[PBEsol (partly with r2SCAN force constants) + T-matrix and Boltzmann transport] alpha-Al2O3, carbon on the aluminum site, neutral, 1 unpaired electron, C relaxed off the site, 1e20 defects/cm³ (remark: the same calculation in r2SCAN missed its lab check; leaves out scattering by the defect's spin or reorientation): 300 K lattice thermal conductivity k_⊥c = 30.7 W m⁻¹ K⁻¹, c-axis lattice thermal conductivity κ_L at 300 K = 30.6 W m⁻¹ K⁻¹
[CCSD(T)//ωB97X-D3(BJ)] electron-impact ion-pair formation from gas-phase MoClBr2 giving MoClBr⁺ and Br⁻ (remark: not checked against measurements): 0 K thermochemical threshold energy = 8.55 eV